single cobalt adatom on cobalt (0001) with platinum on a quarter of the top-layer lattice sites by RPBE (remark: the added element's arrangement is assumed) -> nearest Co neighbor distance in the transition-state geometry of the most favorable hop 2.20 Å, z_TS − z_top(clean) for the lowest-barrier hop 1.76 Å, q_Bader at the saddle point of the easiest hop 0.26 e, magnitude of the adatom's Hirshfeld magnetic moment (spin only) at the easiest hop's transition state 2.24 Bohr magnetons